First-principles data

- single tungsten adatom on Ta(110) whose surface layer is a quarter Ti: r²SCAN+rVV10 (remark: this method missed its lab check on metal adatoms; the slab's magnetism may be an artefact; the added element's arrangement is assumed) adsorption energy relative to the free atom (negative = bound) -6.404 eV
- a single Bi adatom on Si(111), with one Cl on each top Si atom: r²SCAN+rVV10 (remark: this method missed its lab check on metal adatoms; the adatom is metastable, as it's lower once it enters or rearranges the surface) adsorption energy relative to the free atom (negative = bound) -0.162 eV
- single cobalt adatom on the (111) surface of copper with quarter-monolayer iodine coverage: r²SCAN+rVV10 (remark: this method missed its lab check on metal adatoms; the added element's arrangement is assumed) adsorption energy relative to the free atom (negative = bound) -3.811 eV